beta-Ga2Se3 [Cc] by r2SCAN+D3 -> total magnetic moment per atom 0.0 μB/atom
orthorhombic Tl2CdSnSe4 [Cmcm, orthorhombic] by r2SCAN+rVV10 -> total magnetic moment per atom 0.0 μB/atom
monoclinic gadolinium cuprate [P2_1/c, monoclinic] by r²SCAN -> total magnetic moment per atom 0.0 μB/atom
tetragonal InPS4 [I-4, tetragonal] by r2SCAN+rVV10 -> total magnetic moment per atom 0.0 μB/atom
tetragonal Na4Li11Nb5O20 [I-4, tetragonal] by HSE06 -> total magnetic moment per atom 0.0 μB/atom
Sr2MnO3Cl [P4/nmm] by r2SCAN+U (remark: the magnetic order is undecided) -> total magnetic moment per atom 0.6 μB/atom
orthorhombic RbCrCl3 [Imma, orthorhombic] by r2SCAN+U+rVV10 -> total magnetic moment per atom 0.0 μB/atom
Zr4Os5Al [R-3m] by PBE -> total magnetic moment per atom 0.0 μB/atom
monoclinic Rb2SnOSe2 [C2/m, monoclinic] by r2SCAN+rVV10 -> total magnetic moment per atom 0.0 μB/atom
tetragonal NaLaNiO4 [P4/nmm, tetragonal] by r2SCAN+rVV10 (remark: the magnetic order is undecided) -> total magnetic moment per atom 0.0 μB/atom
(PCl4)(SO3Cl) [R3] by r2SCAN+D4 -> total magnetic moment per atom 0.0 μB/atom
orthorhombic Na2AgBi [Cmcm, orthorhombic] by r²SCAN -> total magnetic moment per atom 0.0 μB/atom
CaAgI3 [C2/m] by r2SCAN+rVV10 -> total magnetic moment per atom 0.0 μB/atom
monoclinic manganese monobromide [P2_1/m, monoclinic] by r2SCAN+U+rVV10 -> total magnetic moment per atom 0.0 μB/atom
tetragonal Cr2VO6 [P4_2/mnm, tetragonal] by r²SCAN -> total magnetic moment per atom 0.6 μB/atom
tetragonal SrF4 [P4/nmm, tetragonal] by HSE06 -> total magnetic moment per atom 0.0 μB/atom
orthorhombic RbGaF4 [Pmmn, orthorhombic] by r²SCAN -> total magnetic moment per atom 0.0 μB/atom
rhombohedral NiPtTe3 [R-3m, rhombohedral] by r2SCAN+rVV10 -> total magnetic moment per atom 0.0 μB/atom
chalcopyrite BeSiP2 by HSE06 -> total magnetic moment per atom 0.0 μB/atom
orthorhombic SiH2IF [Cmc2_1, orthorhombic] by r2SCAN+D4 -> total magnetic moment per atom 0.0 μB/atom
tetragonal K3NaS2 [P4/nmm, tetragonal] by HSEsol -> total magnetic moment per atom 0.0 μB/atom
orthorhombic strontium metasilicate [Pnma, orthorhombic] by r²SCAN -> total magnetic moment per atom 0.0 μB/atom
hexagonal iron trifluoride [P6_322, hexagonal] by HSE06 -> total magnetic moment per atom 0.0 μB/atom
triclinic Lu5YCr2O12 [P1, triclinic] by PBEsol -> total magnetic moment per atom 0.0 μB/atom
tetragonal Mn2Pd2SbTe [P-4m2, tetragonal] by r²SCAN -> total magnetic moment per atom 1.5 μB/atom
AgCoF5 [C2/m] by r2SCAN+U -> total magnetic moment per atom 0.0 μB/atom
tetragonal yttrium tetraboride [P4/mbm, tetragonal] by r²SCAN -> total magnetic moment per atom 0.0 μB/atom
rhombohedral KAcTe2 [R-3m, rhombohedral] by r2SCAN+rVV10 -> total magnetic moment per atom 0.0 μB/atom
Ti2MoSbTe6 [P-3m1] by LDA -> total magnetic moment per atom 0.0 μB/atom
KRh(CN)2 [Amm2] by r²SCAN -> total magnetic moment per atom 0.0 μB/atom
LiZrSn [P63/mmc] by r²SCAN -> total magnetic moment per atom 0.0 μB/atom
hexagonal SrRhP [P6_3/mmc, hexagonal] by r2SCAN+rVV10 -> total magnetic moment per atom 0.0 μB/atom